{"formula": "L12 Ni3Ge", "case": "(111)-oriented surface, slab: large", "xc": "RPBE", "ΔE_S (RPBE) [eV]": -1.519}
{"formula": "AlCdAgTe3", "sg": "I-42d, #122", "xc": "r²SCAN+rVV10", "incompressibility [GPa]": 47}
{"formula": "NbRuO4", "sg": "I41md, #109", "xc": "r²SCAN", "elongation of the equilibrium crystal shape": 1.31, "flatness of the equilibrium crystal shape": 1, "fraction of the Wulff shape covered by the predominant {hkl} family [%]": 54.1, "weighted surface energy of the Wulff shape [J m-2]": 1.26, "formation energy ΔEf for a 5 nm crystallite [eV per atom]": -1.996, "sphericity of the equilibrium crystal shape": 0.89}
{"formula": "NiNbB2", "sg": "Pnma, #62", "xc": "RPBE", "ΔE_H (RPBE) [eV]": -0.73}